Simulation summary

| crystal | space group | system | functional | remark | isotropic component of the ¹⁷⁷Hf hyperfine tensor [MHz] | ¹⁷⁷Hf anisotropic hyperfine parameter b (A∥ = a + 2b) [MHz] |
|---|---|---|---|---|---|---|
| HfO2 | Pca21 | complex formed by aluminum at the hafnium position and an oxygen vacancy, charge 0, spin 1/2, on the O site with 4 Hf at a mean 2.18 Å, about C1 symmetry, nucleus: Hf with 6 O at 2.03 to 2.21 Å, with the most spin | r2SCAN on HSE06 geometries | hardly checked against measurements for such a metal; the electron may be partly the host's own; the orbital term is left out, and may be large; the isotropic part lacks core polarization | 147 | 10.4 |
| HfZrO4 | Pc | Al on Zr's site next to Y on Zr's site, polar orthorhombic phase, Hf and Zr in alternate (001) planes, charge -1, spin 1/2, about C1 symmetry, nucleus: Hf with 7 O at 2.06 to 2.32 Å, 3.58 Å from the atom with the most spin | HSE | this charge is never the stable one; the isotropic part lacks core polarization | -4.50 | 0.31 |
| zircon-type HfSiO4 | - | complex formed by fluorine at the oxygen position and an oxygen vacancy, charge 0, spin 1/2, about Cs symmetry, nucleus: Hf with 6 O at 2.09 to 2.26 Å and 1 F at 2.27 Å, 3.05 Å from the atom with the most spin | DD-PBE0 on HSE06 geometries | hardly checked against measurements for such a metal; this charge is never the stable one; the orbital term is left out, and may be large; the isotropic part lacks core polarization | 130 | 8.88 |